Simulation summary

1. Ca2MnAs2 (Cmc2_1): r2SCAN total magnetic moment per atom 0.0 μ_B/atom
2. indium(I) selenide (In2Se) (P6_3/mmc): r2SCAN+rVV10 unscreened free-carrier plasma energy ħω_p 3.38 eV, minimum Drude plasma frequency over polarization directions 3.31 eV, lowest plasmon energy ħω_pl 12.75 eV, solar absorptivity of the opaque material 47 %, visible light transmittance of a 10 nm film 16 %, width of the hyperbolic frequency range 0.00 eV
3. Ti2PtZn2 (I4/mmm): r2SCAN unsigned quadrupole coupling constant (QCC) of Zn 4.57 MHz, maximum zinc nuclear quadrupole resonance (NQR) frequency 1.37 MHz
4. C13H10BrNO2 (P-1): r2SCAN+rVV10 N 2p electron count per atom (filled states) 3.7, centroid of the occupied N 2p PDOS (E_VBM = 0) -6.27 eV, Br 4p electron count per atom (filled states) 5.0, centroid of the occupied Br 4p PDOS (E_VBM = 0) -3.13 eV
5. Rh3Al4 (R-3m): r2SCAN plasma frequency 5.40 eV, root-mean-square Fermi velocity 5.82 ×10⁵ m/s, resistivity–mean free path product (ρλ) 10.9 ×10⁻¹⁶ Ω m², minimum unscreened plasma frequency 4.40 eV, highest plasma frequency ωp in any direction 5.84 eV, electrical resistivity times electron mean free path (ρ·λ) for transport along the best axis 9.09 ×10⁻¹⁶ Ω m²
6. TlCu3Br8 (Pm): r2SCAN+U+rVV10 net spin magnetisation including spin-orbit coupling 1.74 μB per formula unit
7. Cs2HgTaBr6 (Pmmn): r2SCAN+rVV10 total magnetic moment per atom 0.0 μ_B/atom
8. Sr2Fe3Sb(PO4)6 (R3): r2SCAN+U effective DOS Nv (T = 300 K) 3.9e+20 cm^-3, separation of the two highest valence bands in the VBM spin channel 0.03 eV, magnitude of the VBM offset between spin channels 0.18 eV
9. Cu2MnGeS4 (I-42m): r2SCAN energy above the convex hull 0.0 meV per atom, cohesive energy 3.94 eV atom⁻¹, ρ 4.19 g/cm3; vs measured: Cu2MnGeS4 (orthorhombic, Pmn21): density = 4.087 g/cm³ (X-ray density)
10. disilicon tritelluride (Si2Te3) (P-31m): r2SCAN+rVV10 mean atoms-in-molecules (AIM) charge on Si 0.60 e, mean atoms-in-molecules (AIM) charge on Te -0.40 e
11. SrCu4P2 (P4_2/mnm): r2SCAN CIELAB lightness L* 75, CIELAB a* -4, CIELAB b* 5, metric chroma C*ab 7
12. Bi3AsO7 (C222_1): r2SCAN formation energy -1.3 eV atom⁻¹
13. La2RhPd3Ge4 (P-4m2): r2SCAN optical dielectric constant (real part, 633 nm) -3.6, dielectric loss factor ε″ at 633 nm wavelength 13
14. K4Tl3ScO8 (R-3m): r2SCAN effective mass of conduction electrons within the a–b plane 0.31 m_e, electron effective mass along the c axis 0.50 m_e
15. C4H7N3O4S (P2_1/c): r2SCAN+SOC r2SCAN band gap with spin-orbit coupling 3.20 eV
16. YZrRuIr (P4mm): r2SCAN minimum zirconium–ruthenium bond distance d_min 2.80 angstrom, minimum zirconium–iridium bond distance d_min 2.83 angstrom, minimum yttrium–iridium bond distance d_min 2.98 angstrom
17. SrNiTiS3 (P2_1/m): r2SCAN calculated electronic band gap 0.1 eV
18. RaRuF6 (R-3m): r2SCAN minimum ruthenium–fluorine bond distance d_min 1.92 angstrom, minimum radium–fluorine bond distance d_min 2.86 angstrom
19. PrCd11 (Pm-3m): r2SCAN Pr 5d electron count per atom (filled states) 3.0, DOS-weighted average of E − EF over occupied Pr 5d states -1.72 eV, Cd 4d electron count per atom (filled states) 10, DOS-weighted average of E − EF over occupied Cd 4d states -9.30 eV
20. Ni3Zn2Si (Cmmm): r2SCAN unscreened free-carrier plasma energy ħω_p 5.98 eV, minimum Drude plasma frequency over polarization directions 5.61 eV, lowest plasmon energy ħω_pl 17.50 eV, −Re(ε)/Im(ε) at a wavelength of 633 nm 0.42, solar absorptivity of the opaque material 36 %, visible light transmittance of a 10 nm film 42 %
21. C2H8Cl2MnN4O2 (Iba2): r2SCAN+rVV10 hole effective mass along the c axis 3.8 m_e, b-axis hole mass mh,b 41 m_e
22. LaCu2Sn2 (I4/mmm): r2SCAN formation energy -0.5 eV atom⁻¹
23. K2CaP2O7 (P21/c): r2SCAN elastic modulus c46 -5.4 GPa
24. Ca2LaMg (P4mm): r2SCAN mean Bader atomic volume of calcium 27.3 Å3, mean Bader atomic volume of lanthanum 50.0 Å3, mean Bader atomic volume of magnesium 44.2 Å3